According to GGA-PBEsol, InTa7 (space group Cmmm, no. 65) (at 6 GPa) has a volume of 17 Å³/atom.